Simulation summary

When Ba$_3$Mn$_2$TiO$_9$ [#194] is calculated with r²SCAN+U, the mean net atomic charge of Ba from Bader analysis is 1.60 e, the mean net atomic charge of Mn from Bader analysis is 1.96 e, the mean net atomic charge of Ti from Bader analysis is 2.36 e and the mean net atomic charge of O from Bader analysis is -1.23 e. We ran r2SCAN on V2Ir9Cu [P4/mmm] and found that its mean net atomic charge of V from Bader analysis is 1.42 e, its mean net atomic charge of Ir from Bader analysis is -0.36 e and its mean net atomic charge of Cu from Bader analysis is 0.40 e. We ran r2SCAN on Sr$_5$PbO$_6$ [#12] and found that its mean net atomic charge of Sr from Bader analysis is 1.54 e, its mean net atomic charge of Pb from Bader analysis is 1.13 e and its mean net atomic charge of O from Bader analysis is -1.47 e. We ran r2SCAN on Sr2Au4ZnGe3 [P-4m2] and found that its mean net atomic charge of Sr from Bader analysis is 1.44 e, its mean net atomic charge of Au from Bader analysis is -0.88 e, its mean net atomic charge of Zn from Bader analysis is 0.36 e and its mean net atomic charge of Ge from Bader analysis is 0.09 e. We ran r²SCAN+rVV10 on Rb$_2$H$_4$TeO$_6$ [#15] and found that its mean net atomic charge of Rb from Bader analysis is 0.89 e, its mean net atomic charge of H from Bader analysis is 0.62 e, its mean net atomic charge of Te from Bader analysis is 3.40 e and its mean net atomic charge of O from Bader analysis is -1.28 e. When MoFe2Pt5 [Pbam] is calculated with r2SCAN, the mean net atomic charge of Mo from Bader analysis is 1.03 e, the mean net atomic charge of Fe from Bader analysis is 0.85 e and the mean net atomic charge of Pt from Bader analysis is -0.55 e. We ran r2SCAN on CaMgPd$_2$Al$_2$ [#164] and found that its mean net atomic charge of Ca from Bader analysis is 1.43 e, its mean net atomic charge of Mg from Bader analysis is 1.58 e, its mean net atomic charge of Pd from Bader analysis is -2.51 e and its mean net atomic charge of Al from Bader analysis is 1.01 e. When MnPdTe$_3$ [#6] is calculated with r²SCAN+rVV10, the mean net atomic charge of Mn from Bader analysis is 0.86 e, the mean net atomic charge of Pd from Bader analysis is -0.22 e and the mean net atomic charge of Te from Bader analysis is -0.21 e. When ThV$_4$O$_{12}$ [#142] is calculated with r2SCAN, the mean net atomic charge of Th from Bader analysis is 2.97 e, the mean net atomic charge of V from Bader analysis is 2.30 e and the mean net atomic charge of O from Bader analysis is -1.01 e. When MoZn3 [Pm-3m] is calculated with r2SCAN, the mean net atomic charge of Mo from Bader analysis is 0.26 e and the mean net atomic charge of Zn from Bader analysis is -0.09 e. When SrPu$_4$O$_{12}$ [#12] is calculated with r²SCAN+U, the mean net atomic charge of Sr from Bader analysis is 1.63 e, the mean net atomic charge of Pu from Bader analysis is 2.68 e and the mean net atomic charge of O from Bader analysis is -1.03 e. We ran r2SCAN on Fe$_3$Al$_{13}$ [#161] and found that its mean net atomic charge of Fe from Bader analysis is -5.00 e and its mean net atomic charge of Al from Bader analysis is 1.15 e. When Ta$_2$VRh [#123] is calculated with r2SCAN, the mean net atomic charge of Ta from Bader analysis is 0.48 e, the mean net atomic charge of V from Bader analysis is 0.35 e and the mean net atomic charge of Rh from Bader analysis is -1.31 e. We ran r2SCAN on TiAlGe [#63] and found that its mean net atomic charge of Ti from Bader analysis is 1.10 e, its mean net atomic charge of Al from Bader analysis is -0.01 e and its mean net atomic charge of Ge from Bader analysis is -1.09 e. We ran r²SCAN+rVV10 on K$_2$CePa$_2$Se$_6$ [#12] and found that its mean net atomic charge of K from Bader analysis is 0.81 e, its mean net atomic charge of Ce from Bader analysis is 1.78 e, its mean net atomic charge of Pa from Bader analysis is 2.02 e and its mean net atomic charge of Se from Bader analysis is -1.24 e. We ran r2SCAN on Sn$_3$GeO$_5$ [#4] and found that its mean net atomic charge of Sn from Bader analysis is 1.40 e, its mean net atomic charge of Ge from Bader analysis is 2.44 e and its mean net atomic charge of O from Bader analysis is -1.33 e.